DFT results

| Formula | Space group | Method | Result |
|---|---|---|---|
| Y4Ag4O9 | R3m, #160 | hybrid DFT (HSE06) | bandgap calculated with the HSE06 hybrid functional 0.71 eV |
| AgAuBr4 | I4/mcm | rev-vdW-DF2 | magnetization M 0.00 μB/atom |